Task: estimate the r2SCAN result for CoNi5 in P-6m2.
Answer: volume 11 Å³/atom

Q: What does PBEsol give for trigonal Ba3Ti2MnO9 in P-3m1?
A: The volume is 12 Å³/atom.